[DFT (r2SCAN)] polar orthorhombic hafnia (Pca21, #29), Ta-on-Hf substitution (TaHf), overall spin moment 1 μB when the defect charge is -4, 0 μB when it is -5 (remark: an unsure charge correction; such energies were too low in their lab check): vertical photoionization energy for electron emission from charge state -5 = 0.75 eV, Eem^vert (h⁺ capture, initial q = -5) = 4.19 eV
[DFT (r2SCAN)] beta-Si3N4 (P63/m), P on Si's site, net spin 1 μB at charge -2 and 0 μB at charge -3 (remark: it has rearranged away from the named sites; one charge is never the lowest (negative U); such energies were too low in their lab check): vertical photoionization energy for electron emission from charge state -3 = 2.20 eV, Eem^vert (h⁺ capture, initial q = -3) = 2.79 eV
[DD-r2SCAN] monoclinic InGaZnO4 (IGZO) (P2/m, #10), oxygen divacancy (VO–VO), no cation disorder, O site with first shell of 2 Ga + 2 Zn at mean distance 1.99 Å and O site with first shell of 2 Ga + 2 Zn at mean distance 1.99 Å, net spin moment 1 μB in charge state +1 and 0 μB in charge state 0, charge state +1 being a metastable configuration (remark: one charge is never the lowest (negative U); such values missed their lab check): vertical photoionization energy for electron emission from charge state 0 = 2.26 eV, Eem^vert (h⁺ capture, initial q = 0) = 1.82 eV